DFT (PBEsol) run on Pt4V3Hf (I4mm) finished: volume = 15.1 Å³/atom
LDA (VWN) run on chromium metal (Cr) (Im-3m) finished: N(E) within ~0.4 eV of EF = 0.782 states/eV per atom
DFT-LDA run on V3Re (Fm-3m) finished: N(E) within ~0.2 eV of EF = 0.863 states/eV per atom, mean magnitude of the group velocity on the Fermi surface = 5.147 10⁵ m/s
rVV10 run on BTeF (Amm2) (remark: without LO-TO splitting) finished: ω_max(Γ) = 1231 1/cm
r2SCAN meta-GGA run on AgPdEr2 (P4/mmm) finished: magnetic moment = 1.42 μ_B/atom
HSE06 hybrid DFT run on BaGaSi (Pmmm) finished: enthalpy of formation = -0.50 eV per atom
r2SCAN meta-GGA run on ordered Ba2Sn0.5Ge0.5Se0.5S3.5 (P1) finished: volume = 29.6 Å³/atom
r2SCAN meta-GGA run on Sr2Se3 (I41md), at 3 GPa finished: calculated minimum direct energy gap = 0.571 eV
vdW-DF-cx run on Al4MgSr (P6/mmm), +2% [11-20] uniaxial strain, lateral dimensions fixed (remark: doubtful: the k-mesh, or the interpolation on it, may be too coarse) finished: E_strained − E_unstrained = 2.008 meV per atom, tension-positive uniaxial stress = 1.667 GPa
DFT (PBEsol) run on ordered CsNaCdTe1.5Se0.5 (C2) (remark: without LO-TO splitting) finished: ω_max(Γ) = 226 1/cm
LAK run on NbCrBa2SO5 (I4mm) (remark: not the ground state) finished: magnetic moment = 0.30 μ_B/atom
PET-OMat-S (machine-learned potential) run on Al3As2Sb (P6_3mc) finished: bulk modulus B0 = 59 GPa
DFT-LDA run on SnZr2S6 (C2/m) finished: volume = 21.7 Å³/atom
r2SCAN+D3(BJ) run on Ti3WSSe7 (P3m1) finished: enthalpy of formation = -1.05 eV per atom
r2SCAN meta-GGA run on Sn2Si5C (Cmm2) finished: lattice parameter a = 7.620 Å, lattice parameter b = 7.766 Å, unit-cell edge length c = 5.516 Å, mass density = 3.966 g/cm^3, mean distance to the closest neighbouring atom = 2.215 Å, mean shortest distance from Si to any other atom = 2.224 Å
DFT (PBEsol) run on Zr2CdN (R3m) finished: N(E) within ~0.2 eV of EF = 0.568 states/eV per atom, mean magnitude of the group velocity on the Fermi surface = 3.516 10⁵ m/s, GH = 66.27 GPa, Hill Young's modulus EH = 169.5 GPa, elastic constant C11 = 232.3 GPa, elastic constant C12 = 75.88 GPa
HSE06 hybrid DFT run on ZnAg2SiSe2S2 (C2) finished: volume = 22.7 Å³/atom
HSE06 hybrid DFT run on Al2Pt2AgLa (Cccm) finished: calculated band-gap energy = 0.00 eV
DFT (PBEsol) run on ordered InP0.75Sb0.25 (R3m) finished: elastic constant C44 = 23.50 GPa, Poisson's ratio (Voigt–Reuss–Hill average) = 0.303, empirical-model Hv = 3.977 GPa, polycrystalline longitudinal elastic wave velocity vl = 4.285 km/s, isotropic aggregate VS = 2.277 km/s, θD from elastic constants = 250.9 K
vdW-DF-cx run on W2C3 (P6_3/mmc) finished: volume = 9.6 Å³/atom
AM05 run on magnesium peroxide (MgO2) (Pa-3), uniaxial [001] strain of +3% finished: lowest zone-centre optic mode frequency (negative when imaginary) = 212.5 1/cm
PET-OMAD-S (machine-learned potential) run on B3AlNSb3 (R3m) finished: volume = 16.6 Å³/atom
HSE06+D3 run on GaBNAs (P-6m2), P = 1 GPa finished: lattice parameter a = 3.262 Å, mass density = 4.413 g/cm^3, mean distance to the closest neighbouring atom = 1.883 Å, minimum first-shell coordination distance d_min of As = 1.883 Å, maximum first-shell bond length around arsenic = 1.883 Å, volume strain εV = -4.558 %
r2SCAN+rVV10 run on ordered W0.75Mo0.25Se0.5Te1.5 (P3m1) finished: lattice parameter a = 3.474 Å, unit-cell edge length c = 27.93 Å, mass density = 8.938 g/cm^3, mean distance to the closest neighbouring atom = 2.676 Å
MS1 run on Li2TaBiO6 (R3), +1.5% biaxial strain in the (0001) plane finished: volume = 11.3 Å³/atom
r2SCAN+rVV10 run on ordered Cd0.4Zn0.6S0.2Se0.8 (R3m) (remark: doubtful: it includes the strain energy of another functional's geometry) finished: enthalpy of formation = -0.80 eV per atom
HISS run on La7In (Fm-3m), +3% uniaxial strain along [110] finished: calculated band-gap energy = 0.00 eV
HSE06 hybrid DFT run on Zr3ScO (Pm-3m) finished: N(E) within ~0.2 eV of EF = 0.793 states/eV per atom, GH = 67.15 GPa, Hill Young's modulus EH = 170.3 GPa, elastic constant C11 = 192.9 GPa, elastic constant C12 = 87.01 GPa, elastic constant C44 = 78.74 GPa
DFT (PBEsol) run on NaGeAs (R3m) (remark: doubtful: two programs disagree under PBEsol) finished: lattice thermal conductivity in the c direction at room temperature = 1.830 W/mK
DFT (PBEsol) run on Cu2TlCsBrCl3 (P1) finished: ε∞ (isotropic average) = 3.624, static refractive index n(0) averaged over directions = 1.904
DFT (PBEsol) run on Hg2OS (Cm) finished: enthalpy of formation = -0.20 eV per atom
HSE06 hybrid DFT run on NiAs-type SnPt finished: N(E) within ~0.2 eV of EF = 0.298 states/eV per atom, mean magnitude of the group velocity on the Fermi surface = 12.25 10⁵ m/s